Computed values

PET-MAD-S 1.6 (machine-learned potential) predicts that LaSc2InN4 (space group P4/mmm) has a bulk modulus B of 164 GPa. AM05 predicts that tetragonal CsKPdBr4 (space group I-4m2, No. 119) has a V/N of 40 Å³/atom. PET-MAD-S 1.6 (machine-learned potential) gives Y3AgAl3Ge2 (space group P-62m) a V/N of 20 Å³/atom. r²SCAN gives hexagonal NbRu3Co2 (space group P-6m2, No. 187) a min. optical phonon freq. at Γ (imag. as negative) of 55.51 cm-1. SevenNet-l3i5+D3(BJ) (machine-learned potential) gives monoclinic Rb2H2S (space group C2/c, No. 15) a V/N of 22 Å³/atom. r²SCAN gives monoclinic Mg3Zn3S2Te3Se (space group Cm, No. 8) (uniaxial strain ∥ [010]: +2%) a strain energy per atom of 1.914 meV atom⁻¹ and a uniaxial stress (tension positive) of 1.146 GPa. DFT-LDA gives NiCo4 (space group I4/m) a density of states within about 0.4 eV of the Fermi energy of 1.248 states/eV per atom, a near-EF spin polarization of -51.89 % and a maximum local spin moment of 1.624 μB. r²SCAN predicts that Zn2Hg3STe4 (space group Cm) has a mean interatomic distance between zinc and its 4 nearest neighbouring atoms of 2.622 angstrom.